Simulation summary

With hybrid DFT (HSE06), we obtain for a substitutional Rh impurity at the Zr site in monoclinic ZrO₂ (charge +2, spin 3/2, about C1 symmetry, nucleus: Zr with 7 O at 2.03 to 2.29 Å, 3.8 Å from the atom with the most spin) (remark: hardly checked against measurements for such a metal; a lower, rearranged state exists; the isotropic part is numerically unsure by about 3 MHz; the isotropic part lacks core polarization) an isotropic ⁹¹Zr HFCC of 3.29 MHz.

With hybrid DFT (HSE06), we obtain for Nb on Hf's site next to Zr on Hf's site in monoclinic HfO2 (P21/c) (charge 0, spin 1/2, about C1 symmetry, nucleus: Zr with 7 O at 2.04 to 2.27 Å, part of the defect, 3.92 Å from the atom with the most spin) (remark: hardly checked against measurements for such a metal; the isotropic part is numerically unsure by about 3 MHz; the isotropic part lacks core polarization) an isotropic ⁹¹Zr HFCC of -1.07 MHz.

With DD-PBE0 on HSE06 geometries, we obtain for Sc on Hf's site next to a vacancy of O in HfZrO4 (Pc) (polar orthorhombic phase, Hf and Zr in alternate (001) planes, charge 0, spin 1/2, on the O site with 2 Hf and 1 Zr at a mean 2.11 Å, about C1 symmetry, nucleus: Zr with 6 O at 2.02 to 2.22 Å, with the most spin) (remark: the isotropic part is numerically unsure by about 3 MHz; the isotropic part lacks core polarization) an isotropic ⁹¹Zr HFCC of -70.6 MHz.

Calculations on a substitutional Ca impurity at the Al site paired with a substitutional Zr impurity at the Al site in α-Al₂O₃ (R-3c) (charge +1, spin 1/2, about C1 symmetry, nucleus: Zr with 6 O at 2.01 to 2.09 Å, part of the defect, 5.37 Å from the atom with the most spin) with DD-PBE0 on HSE06 geometries (remark: the isotropic part is numerically unsure by about 3 MHz; the isotropic part lacks core polarization) yield an isotropic ⁹¹Zr HFCC of 0.10 MHz.